Computed values

DD-r²SCAN gives a defect pair of a missing Hf atom and the H interstitial in monoclinic hafnium oxide (overall spin moment 1 μB when the defect charge is -2, 0 μB when it is -3) (remark: one charge is never the lowest (negative U); the carrier changes its orbital on the way; the host also self-traps holes; such barriers missed their lab check, and real ones can be far lower) a Marcus activation energy for hole capture by the defect in charge state -3 of 0.05 eV. HSE06 gives a defect pair of a B-for-Si substitution and the Cu interstitial in α-quartz silica (space group P3₂21, No. 154) (overall spin moment 1 μB when the defect charge is +1, 0 μB when it is 0) (remark: such barriers missed their lab check, and real ones can be far lower) a Marcus activation energy for hole capture by the defect in charge state 0 of 0.44 eV. r²SCAN predicts that a defect pair of a N-for-C substitution and the H interstitial in 4H-silicon carbide (k configuration on the C sublattice, M(q = +1) = 1 μ_B, M(q = 0) = 0 μ_B) (remark: one charge is never the lowest (negative U); the carrier changes its orbital on the way; from an extrapolated curve; such barriers missed their lab check, and real ones can be far lower) has a Marcus activation energy for electron capture by the defect in charge state +1 of 1.27 eV and a Marcus activation energy for hole capture by the defect in charge state 0 of 0.12 eV. HISS gives As on O's site in monoclinic ZrO2 (space group P21/c) (on the O site with 4 Zr neighbours at a mean 2.21 Å, net spin 1 μB at charge +4 and 0 μB at charge +3) (remark: it has rearranged away from the named sites; one charge is never the lowest (negative U); such barriers missed their lab check, and real ones can be far lower) a Marcus activation energy for electron capture by the defect in charge state +4 of 2.47 eV.